{"formula": "ordered Ga0.125Sc0.875N", "sg": "R-3m", "xc": "SevenNet-0 (machine-learned potential)", "C44 [GPa]": 97.25, "ν_H": 0.277, "polycrystalline P-wave velocity [km s⁻¹]": 8.349, "v_t (polycrystal) [km s⁻¹]": 4.639, "θ_D from elastic constants [K]": 687.2}
{"formula": "ordered CdSe0.5Te0.5", "sg": "R3m", "xc": "PET-OMat-S (machine-learned potential)", "C44 [GPa]": 12.33, "ν_H": 0.336, "polycrystalline P-wave velocity [km s⁻¹]": 3.256, "v_t (polycrystal) [km s⁻¹]": 1.617, "θ_D from elastic constants [K]": 168.4}
{"formula": "ScHfPb", "sg": "P4/nmm", "xc": "PET-MAD-S 1.6 (machine-learned potential)", "C44 [GPa]": 25.48, "ν_H": 0.293, "polycrystalline P-wave velocity [km s⁻¹]": 3.477, "v_t (polycrystal) [km s⁻¹]": 1.881, "θ_D from elastic constants [K]": 216.6}
{"formula": "InGa5AsSb5", "sg": "P3m1", "xc": "SevenNet-l3i5 (machine-learned potential)", "C44 [GPa]": 15.83, "ν_H": 0.247, "H_V (empirical estimate) [GPa]": 2.675, "polycrystalline P-wave velocity [km s⁻¹]": 3.130, "v_t (polycrystal) [km s⁻¹]": 1.815, "θ_D from elastic constants [K]": 194.0}
{"formula": "LuCr2AlO6", "sg": "R3", "xc": "HSEsol", "C44 [GPa]": 127.5, "largest local spin magnetic moment μ_spin [μ_B]": 2.597, "ν_H": 0.290, "polycrystalline P-wave velocity [km s⁻¹]": 7.502, "v_t (polycrystal) [km s⁻¹]": 4.079, "θ_D from elastic constants [K]": 629.1}
{"formula": "LaLuSb2", "sg": "P4/mmm", "xc": "PET-OMat-S (machine-learned potential)", "C44 [GPa]": 17.36, "ν_H": 0.277, "polycrystalline P-wave velocity [km s⁻¹]": 3.575, "v_t (polycrystal) [km s⁻¹]": 1.985, "θ_D from elastic constants [K]": 207.6}
{"formula": "ScZr4TiPb4", "sg": "P4/m", "xc": "PET-OMat-S (machine-learned potential)", "C44 [GPa]": 67.57, "ν_H": 0.270, "polycrystalline P-wave velocity [km s⁻¹]": 4.170, "v_t (polycrystal) [km s⁻¹]": 2.340, "θ_D from elastic constants [K]": 269.7}
{"formula": "Co2AgCu2", "sg": "I4mm", "xc": "EAM (force field)", "C44 [GPa]": 63.30, "ν_H": 0.359, "polycrystalline P-wave velocity [km s⁻¹]": 4.484, "v_t (polycrystal) [km s⁻¹]": 2.101, "θ_D from elastic constants [K]": 300.5}
{"formula": "PtPd3Ni4", "sg": "I4/mmm", "xc": "EAM (force field)", "C44 [GPa]": 84.71, "ν_H": 0.358, "polycrystalline P-wave velocity [km s⁻¹]": 4.473, "v_t (polycrystal) [km s⁻¹]": 2.101, "θ_D from elastic constants [K]": 299.9}
{"formula": "Al3SbO7", "sg": "R3m", "xc": "MACE-MPA-0 (machine-learned potential)", "C44 [GPa]": 76.28, "ν_H": 0.275, "polycrystalline P-wave velocity [km s⁻¹]": 7.416, "v_t (polycrystal) [km s⁻¹]": 4.133, "θ_D from elastic constants [K]": 603.6}
{"formula": "Mg2TiAl", "sg": "P4/mmm", "xc": "MACE-MPA-0 (machine-learned potential)", "C44 [GPa]": 67.02, "ν_H": 0.214}
{"formula": "Ta5CuAl4", "sg": "P4/mmm", "xc": "SevenNet-l3i5 (machine-learned potential)", "C44 [GPa]": 50.01, "ν_H": 0.402, "polycrystalline P-wave velocity [km s⁻¹]": 4.432, "v_t (polycrystal) [km s⁻¹]": 1.795, "θ_D from elastic constants [K]": 238.0}
{"formula": "NaAuTe", "sg": "P63/mmc", "xc": "r²SCAN", "C44 [GPa]": 5.76, "ν_H": 0.340, "polycrystalline P-wave velocity [km s⁻¹]": 2.703, "v_t (polycrystal) [km s⁻¹]": 1.330, "θ_D from elastic constants [K]": 148.8}
{"formula": "Ag2Cu7", "sg": "P-31m", "xc": "SevenNet-l3i5 (machine-learned potential)", "C44 [GPa]": 29.36, "ν_H": 0.388, "polycrystalline P-wave velocity [km s⁻¹]": 4.383, "v_t (polycrystal) [km s⁻¹]": 1.875, "θ_D from elastic constants [K]": 265.9}
{"formula": "V2CoNiSi2", "sg": "P-4m2", "xc": "MACE-MPA-0 (machine-learned potential)", "C44 [GPa]": 79.88, "ν_H": 0.331, "polycrystalline P-wave velocity [km s⁻¹]": 7.074, "v_t (polycrystal) [km s⁻¹]": 3.558, "θ_D from elastic constants [K]": 496.9}
{"formula": "W2CoPd4Cu", "sg": "P4/mmm", "xc": "SevenNet-0 (machine-learned potential)", "C44 [GPa]": 74.85, "ν_H": 0.365}
{"formula": "Ga2Al2P3Sb", "sg": "R3m", "xc": "PET-MAD-S 1.6 (machine-learned potential)", "C44 [GPa]": 36.07, "ν_H": 0.261, "H_V (empirical estimate) [GPa]": 5.974, "polycrystalline P-wave velocity [km s⁻¹]": 5.686, "v_t (polycrystal) [km s⁻¹]": 3.235, "θ_D from elastic constants [K]": 379.8}
{"formula": "D022-MgAl3", "sg": "I4/mmm", "xc": "PET-OMat-S (machine-learned potential)", "C44 [GPa]": 31.54, "ν_H": 0.289, "polycrystalline P-wave velocity [km s⁻¹]": 6.450, "v_t (polycrystal) [km s⁻¹]": 3.512, "θ_D from elastic constants [K]": 446.9}
{"formula": "PoSbBr", "sg": "P3m1", "xc": "PET-MAD-S 1.6+D3(BJ) (machine-learned potential)", "C44 [GPa]": 16.49, "ν_H": 0.302}
{"formula": "Ti2InSi", "sg": "P4/mmm", "case": "using the Ti2InGa cell parameters", "xc": "PET-OMAD-S (machine-learned potential)", "C44 [GPa]": 59.87, "ν_H": 0.333, "polycrystalline P-wave velocity [km s⁻¹]": 5.100, "v_t (polycrystal) [km s⁻¹]": 2.553, "θ_D from elastic constants [K]": 333.1}
{"formula": "UGeS", "sg": "I4/mmm", "xc": "HSE", "remark": "doubtful", "C44 [GPa]": 66.98, "ν_H": 0.230, "polycrystalline P-wave velocity [km s⁻¹]": 4.719, "v_t (polycrystal) [km s⁻¹]": 2.796, "θ_D from elastic constants [K]": 336.9}
{"formula": "Rb3K2LiSb2", "sg": "R-3m", "xc": "PET-OMat-S+D3(BJ) (machine-learned potential)", "C44 [GPa]": 3.75, "ν_H": 0.280, "polycrystalline P-wave velocity [km s⁻¹]": 2.679, "v_t (polycrystal) [km s⁻¹]": 1.480, "θ_D from elastic constants [K]": 145.9}
{"formula": "Ir3Ge", "sg": "Pm-3m", "xc": "r²SCAN", "C44 [GPa]": 157.6, "ν_H": 0.320, "polycrystalline P-wave velocity [km s⁻¹]": 4.956, "v_t (polycrystal) [km s⁻¹]": 2.549, "θ_D from elastic constants [K]": 350.2}
{"formula": "RuPtPdNi5", "sg": "P4/mmm", "xc": "PET-OMat-S (machine-learned potential)", "C44 [GPa]": 114.4, "ν_H": 0.310, "polycrystalline P-wave velocity [km s⁻¹]": 5.075, "v_t (polycrystal) [km s⁻¹]": 2.665, "θ_D from elastic constants [K]": 383.0}
{"formula": "LiNbIrIn", "sg": "F-43m", "xc": "r²SCAN", "C44 [GPa]": 98.87, "ν_H": 0.306, "polycrystalline P-wave velocity [km s⁻¹]": 5.006, "v_t (polycrystal) [km s⁻¹]": 2.648, "θ_D from elastic constants [K]": 350.8}
{"formula": "VTa2TiN4", "sg": "P3m1", "xc": "MACE-MPA-0 (machine-learned potential)", "C44 [GPa]": 105.9, "ν_H": 0.307, "polycrystalline P-wave velocity [km s⁻¹]": 7.066, "v_t (polycrystal) [km s⁻¹]": 3.732, "θ_D from elastic constants [K]": 574.4}
{"formula": "Ca2MgPt4Al3", "sg": "P-4m2", "xc": "MACE-MPA-0 (machine-learned potential)", "C44 [GPa]": 28.97, "ν_H": 0.377, "polycrystalline P-wave velocity [km s⁻¹]": 3.732, "v_t (polycrystal) [km s⁻¹]": 1.660, "θ_D from elastic constants [K]": 207.3}
{"formula": "diphosphorus triselenide (P2Se3)", "sg": "P-3m1", "xc": "rev-vdW-DF2", "C44 [GPa]": 9.13, "ν_H": 0.277}
{"formula": "Zr2TaCu3", "sg": "P4/mmm", "xc": "EAM (force field)", "C44 [GPa]": 71.76, "ν_H": 0.346}
{"formula": "ordered In0.8Al0.2P", "sg": "I-4m2", "xc": "GFN1-xTB (tight binding)", "C44 [GPa]": 34.64, "ν_H": 0.329, "H_V (empirical estimate) [GPa]": 4.035, "polycrystalline P-wave velocity [km s⁻¹]": 5.002, "v_t (polycrystal) [km s⁻¹]": 2.524, "θ_D from elastic constants [K]": 286.7}
{"formula": "V2InN", "sg": "P63/mmc", "xc": "SevenNet-0 (machine-learned potential)", "C44 [GPa]": 32.36, "ν_H": 0.366, "polycrystalline P-wave velocity [km s⁻¹]": 4.728, "v_t (polycrystal) [km s⁻¹]": 2.176, "θ_D from elastic constants [K]": 306.5}
{"formula": "ZrRuOsAl", "sg": "F-43m", "xc": "r²SCAN", "C44 [GPa]": 89.78, "ν_H": 0.317, "polycrystalline P-wave velocity [km s⁻¹]": 5.552, "v_t (polycrystal) [km s⁻¹]": 2.877, "θ_D from elastic constants [K]": 384.8}